Calculated properties

formula	space group	system	theory	shear modulus [GPa]	Young's modulus [GPa]
Co2P3O10	P-1	-	r²SCAN+U+rVV10	24	62
HfPtGe	Pnma	spin polarisation off	r2SCAN	87.1	227
Al2AsP	I-42d	-	r²SCAN+rVV10	48	121
MgAs2O6	P-31m	-	r2SCAN	91	227